Compound, Space group, Case, Functional, Result, experiment
LaTe₃, -, "two-dimensional crystal, biaxial in-plane strain ε = -1%", DFT-PBE, calculated band gap 0.00 eV, -
ZnS, "P6₃/mmc, No. 194", -, DFT-r2SCAN, energy relative to the Cm structure 338.8 meV/atom, -
CuInTe₂, "C2/m, No. 12", -, DFT-PBE, energy of formation -0.12 eV/atom, CuInTe2 (I-42d): formation enthalpy -107.1 kJ/mol
L12 Ni3Ge, Pm-3m, -, optB88-vdW, density of states within about 0.2 eV of the Fermi level 0.611 states/eV per atom; mean Fermi velocity 1.395 10⁵ m/s, -
cubic SrSnO₃, "Pm3̄m, No. 221", -, rigid-ion Morse (force field), lowest optical phonon at the zone centre (negative if imaginary) 114.3 cm⁻¹, -
VSeTe, P-6m2, -1.2% biaxial strain in the (0001) plane, rev-vdW-DF2, "density of states within about 0.2 eV of the Fermi level 0.709 states/eV per atom; spin polarisation near the Fermi level -23.25 %; largest spin moment on one atom 0.805 μB; energy relative to the unstrained cell 2.405 meV/atom; mean in-plane stress, positive in tension -1.264 GPa", -
PbSi4, Cm, on the lattice of SnSi4, DFT-PBEsol, mean distance to the nearest neighbour 2.382 Å; mean distance from the Pb site to its 4 nearest neighbours 2.569 Å, -
cubic AlP, -, (111) plane strained biaxially by +1.6%, GW (G0W0@PBE), calculated smallest direct gap 3.586 eV, "unstrained AlP (zincblende, F-43m): smallest direct gap 3.58 eV (300 K)"